Calculated properties

M06-SX run on ordered SnSe0.75S0.25 in No. 8 finished: optical transition energy (median) = 2.896 eV